Si(111) with a single hydrogen atom chemisorbed on each first-layer silicon atom, etch step (*Si)SiH(OH)2 + HF(g) → *SiH + SiHF(OH)2(g) (HF breaking the last Si-Si back bond), supercell cross-section 1.15 nm² / HSE06-D3(BJ)//r2SCAN+rVV10 with a ωB97M-V cluster correction (remark: r2SCAN+rVV10 missed its lab check on barriers) / activation barrier (from the adsorbed state) 1.69 eV / transition-state energy (relative to the separated reactants) 1.27 eV / reverse barrier (from the adsorbed products) 2.89 eV
β-Si3N4(0001) (NH2: 6.0 nm⁻², NH: 6.0 nm⁻²), etch step (*N)2(*NH)SiF + NH3(g) → (*N)2SiF(NH2)···*NH2 (NH3 adding across the Si-N back bond (to *NH)), supercell cross-section 1.50 nm² / HSE06-D3(BJ)//r2SCAN+rVV10 (remark: r2SCAN+rVV10 missed its lab check on barriers; a higher saddle may lie on the way) / activation barrier (from the adsorbed state) 2.30 eV / transition-state energy (relative to the separated reactants) 1.97 eV / reverse barrier 0.61 eV
F-covered α-cristobalite SiO2(101), 4.9 F per nm², ligand transfer F* + SiCl3(CH3) → Cl* + SiFCl2(CH3), which hands Cl to a top Si atom (originally bonded to 3 O and 1 F), 1.63 nm^2 surface supercell / ωB97M-V//r2SCAN+rVV10 (remark: r2SCAN+rVV10 missed its lab check on barriers) / activation barrier (from the adsorbed state) 2.06 eV / transition-state energy (relative to the separated reactants) 1.65 eV / reverse barrier (from the adsorbed products) 1.95 eV / overall barrier (largest rise from any state to a later one, desorption included) 2.06 eV
Si0.5Ge0.5(100)-(2×1), with one H on each dimer atom, reaction Si-H* + HfCl4 → Si-HfCl3* + HCl (ligand exchange on a hydrogen-ended surface), 1.22 nm² cell / rev-vdW-DF2//r2SCAN+rVV10 (remark: not checked against measurements; one random arrangement of the alloy) / activation barrier (from the adsorbed state) 1.60 eV / transition-state energy (relative to the separated reactants) 1.18 eV / reverse barrier (from the adsorbed products) 0.21 eV / overall barrier (largest rise from any state to a later one, desorption included) 1.75 eV
H-covered 4H-SiC(11-20), reaction H(g) + H* → H2(g) (abstraction by a radical) at a surface Si atom, periodic surface cell, 1.07 nm² / r2SCAN+rVV10 (remark: this method missed its lab check on barriers; no saddle was found) / activation barrier (from the start of the path) 0.00 eV / overall barrier (largest rise from any state to a later one, desorption included) 0.05 eV
bare Mo(110) slab, reaction WF6 → WF5* + F*, simulation cell cross-section 1.12 nm² / rev-vdW-DF2//r2SCAN+rVV10 (remark: r2SCAN+rVV10 missed its lab check on barriers; a higher saddle may lie on the way; a lower path may exist; the adsorbed molecule has a nearly broken bond) / activation barrier (from the adsorbed state) 0.59 eV
otherwise clean Si(001)-2×1 in which one Ga atom sits in the nearest like top site that has no bond to the site, reaction H* + H* → H2(g) (recombinative desorption) at neighbouring atoms of two dimers in one row (Si-H and Si-H), periodic surface cell, 2.36 nm² / r2SCAN+rVV10 (remark: this method missed its lab check on barriers; a bare dimer is flat rather than buckled in some state) / activation barrier 2.24 eV / reverse barrier (from the adsorbed products) 0.11 eV
otherwise adsorbate-free Si0.75Ge0.25(001)-2×1, reaction Cl* + H* → HCl(g) (recombinative desorption) at the two atoms of one dimer (Si-Cl and Si-H), periodic surface cell, 2.41 nm² / HSE06-D3(BJ)//r2SCAN+rVV10 (remark: r2SCAN+rVV10 missed its lab check on barriers; a higher saddle may lie on the way; one random arrangement of the alloy; the saddle may be that of another motion; the surface rearranged as it relaxed) / activation barrier 2.46 eV / reverse barrier (from an intermediate) 0.92 eV / overall barrier (largest rise from any state to a later one, desorption included) 2.80 eV
Ru(0001) with 4.0×10¹⁴ O/cm² on its terrace, etch step *RuO + *O → RuO2(g) (the Ru is an adatom, and takes O from the terrace), 1.01 nm^2 surface supercell / rev-vdW-DF2//r2SCAN+rVV10 (remark: not checked against measurements) / activation barrier 0.44 eV / reverse barrier (from the adsorbed products) 0.27 eV
clean TiN(100) surface, reaction C4H9S* → C4H9* + S* at a full inhibitor layer of butanethiol (bound by BuSH → C4H9S* + ½ H2; 5.6 per nm²), simulation cell cross-section 1.78 nm² / r2SCAN+rVV10 (remark: this method missed its lab check on layers' densities and losses) / activation barrier 2.39 eV
amorphous Ta2O5 surface bearing 4.7 OH groups per nm², reaction MoF6 → MoF5* + F* (with one of the surface's O pulled off it and onto the Mo in the product's settled form), simulation cell cross-section 1.27 nm² / HSE06-D3(BJ)//r2SCAN+rVV10 (remark: r2SCAN+rVV10 missed its lab check on barriers; includes a surface proton's move; one patch of a glass that a learned potential made; the slab has a lower form) / activation barrier (from the adsorbed state) 0.62 eV
clean GaAs(001) with α-type c(4×4) reconstruction, reaction Zn(CH3)2(g) → ZnCH3* + CH3* (dissociative adsorption; ZnCH3 goes to the Ga atom and CH3 to the As atom) at the two atoms of one dimer (bare Ga and bare As), middle dimer in its block, cell area 1.28 nm² / HSE06-D3(BJ)//r2SCAN+rVV10 (remark: r2SCAN+rVV10 missed its lab check on barriers; a barrierless path may exist; a lower path may exist) / activation barrier (from the adsorbed state) 0.58 eV / transition-state energy (relative to the separated reactants) -0.03 eV / reverse barrier (from an intermediate) 1.45 eV / overall barrier (largest rise from any state to a later one) 0.58 eV
amorphous TiO2 surface bearing 4.1 OH groups per nm², reaction C3H9OSi* + H2 → C3H10OSi + H* at a full inhibitor layer of (dimethylamino)trimethylsilane (bound by SiMe3(NMe2) + H* → SiC3H9* + C2H7N; 3.4 per nm²), simulation cell cross-section 1.46 nm² / optB88-vdW//r2SCAN+rVV10 (remark: r2SCAN+rVV10 missed its lab check on layers' densities and losses; one patch of a glass that a learned potential made) / activation barrier (from the adsorbed state) 1.83 eV / transition-state energy (relative to the separated reactants) 1.69 eV / reaction energy (from the separated reactants to the adsorbed products) 1.63 eV / reaction energy (from the separated reactants to the separated products) 2.36 eV / desorption energy of the gaseous product 0.73 eV
amorphous Al2O3 surface bearing 7.2 OH groups per nm², reaction [C4H12NSi]* + Mo(C6H6)2 → [C4H12NSi]Mo(C6H6)* + C6H6 at a full inhibitor layer of bis(dimethylamino)dimethylsilane (bound by SiMe2(NMe2)2 + H* → SiC4H12N* + C2H7N; 1.8 per nm²), less one molecule per cell,, simulation cell cross-section 1.11 nm² / HSE06-D3(BJ)//r2SCAN+rVV10 (remark: not checked against measurements; an unconfirmed saddle; one patch of a glass that a learned potential made; the slab has a lower form) / activation barrier (from the adsorbed state) 3.27 eV
AlN(0001), with OH on three in four of the top Al atoms and H2O on the rest, etch step *Al + *OH + HF(g) → *Al-F + H2O(g) (HF turning OH into H2O), 1.00 nm² cell / RPBE//r2SCAN+rVV10 (remark: not checked against measurements; other bonds change too; the polar slab has an unscreened field; the surface is metastable, as it has a lower form) / activation barrier (from the adsorbed state) 0.74 eV
non-crystalline SiCN hydrogenated to 21 at.% H (cell formula Si46N32C26H28), reaction Si-N + NH3 → Si-NH2 + H-N of one molecule with one Si-N bond, for the bond with the lowest-lying transition state identified / rev-vdW-DF2 on r2SCAN+rVV10 geometries (remark: barely checked against measurements; the glass is a bond-switching model; this glass's gap and easiest reactions may be those of defects; probably about 0.2 eV too low, to judge by coupled cluster on molecules; the molecule may have easier ways to react) / activation barrier (from the molecule's lowest state beside the bond) 0.27 eV